{"compound": "V_O + 2 H near the a-HfO₂/a-InGaZnO₄ interface", "system": "in the amorphous InGaZnO₄, 2.4 Å away from interface 1", "method": "DFT-HSE06", "remark": "one site in one model; includes a wider rearrangement of the stack; a lower structure may be missing; the passivant doesn't stay bonded at the defect; not checked against measurements", "H binding energy, positive when bound, referenced to 2 separate H_i 5.8 Å into a-InGaZnO₄, EF at the VBM of a-InGaZnO₄ [eV]": -0.39, "Eb (positive = bound) vs. 2 isolated interstitial H atoms 5.8 Å into a-InGaZnO₄, EF at midgap of a-InGaZnO₄ [eV]": -0.39, "binding energy (positive if bound) relative to 2 separate atoms of interstitial H 5.8 Å into the amorphous InGaZnO₄, Fermi level at the CBM of amorphous InGaZnO₄ [eV]": -0.39}